Formula & Space group & Case & Method & Theoretical largest spacing between adjacent energy levels near the Fermi level [eV] & Theoretical HOMO-LUMO gap [eV] \\
\hline
ordered Ge$_{1.5}$Si$_{1.5}$N$_{4}$ & #174 & oxygen replacing nitrogen (ON) (next to 3 Ge), x_O = 6.25% & DFT (PBE) & 2.670 & 0.000 \\
Cd$_{4}$Hg$_{2}$S$_{3}$Se$_{3}$ & #156 & - & HSEsol & 0.793 & 0.793 \\